LaAlBr₆(101) surface [Pnna] | r²SCAN | surface energy: 0.08 J/m²
AgTaO₃ (silver tantalate) [R3̄c] | r²SCAN | density: 9.23 g/cm³ | energy above competing phases: -1 meV/atom | cohesive energy: 6.07 eV/atom [experiment: AgTaO3 (perovskite type): density 9.244 g/cm³ (X-ray cell volume)]
Mg₈Cd₃InTe₁₂(111̄) surface [P1] | r²SCAN | surface energy: 0.40 J/m²
CsRbNi₉In₁₁ [P3̄m1] | r2SCAN+rVV10 | elongation of the equilibrium shape: 1 | flatness of the equilibrium shape: 9.26 | share of the equilibrium shape on its main form of face: 83 % | mean surface energy of the equilibrium shape: 0.28 J/m² | sphericity of the equilibrium shape: 0.46
antiperovskite Ni₃CdN | r²SCAN | bulk modulus: 203 GPa
Tm2BeO4 [Pnma] | HSE06 (remark: 4f levels left out) | theoretical least direct gap: 5.79 eV | theoretical band gap with spin-orbit coupling: 5.78 eV
PbLa₂S₄ [I4̄2d] | r2SCAN+rVV10 | theoretical band gap: 2.43 eV
K₂ZnS₂ [Ibam] | r²SCAN | shear modulus: 13 GPa | Young's modulus: 34 GPa
wurtzite indium(III) antimonide [P6₃mc] | r2SCAN+rVV10 | density: 5.67 g/cm³ | energy above competing phases: 9 meV/atom | cohesive energy: 2.91 eV/atom [experiment: InSb (cubic, F-43m): density 5.78 g/cm³; InSb (zincblende, F-43m): cohesive energy 2.8 eV per atom]
AgBiS₂ (silver bismuth disulfide) [Pnma] | r2SCAN+rVV10 | density: 6.44 g/cm³ | energy above competing phases: 38 meV/atom | cohesive energy: 3.26 eV/atom [experiment: AgBiS2 (matildite, P-3m1): density 6.9 g/cm³ (measured density)]
PdCu₂Sn₂ [I4/mmm] | r2SCAN+rVV10 | net moment: 0.00 μB per atom
Ge₂(CN₂)₃ [R3̄c] | HSE06 | net moment: 0.00 μB per atom
Ta (tantalum metal) [Cmmm] | r²SCAN | density: 16.26 g/cm³ | energy above competing phases: 32 meV/atom | cohesive energy: 7.93 eV/atom | states at Fermi level: 0.61 per eV per atom [experiment: Ta (Im-3m): density 16.6 g/cm³ (bulk), cohesive energy 8.02 eV per atom (sublimation energy)]
Mg₆SbPN₂ [Fm3̄m] | r²SCAN | energy of formation: -0.80 eV per atom
Co₂HfGe [Pnma] | r²SCAN | largest atomic moment: 1.15 μB | magnetisation: 0.00 T | size of the spin polarisation at Fermi level: 0.00 % | lead of parallel spins over the best other order: -42 meV per magnetic atom
Y₈Rh₃Pd₂₁ [P4mm] | r²SCAN | density: 9.91 g/cm³ | energy above competing phases: 18 meV/atom | cohesive energy: 5.06 eV/atom | states at Fermi level: 0.39 per eV per atom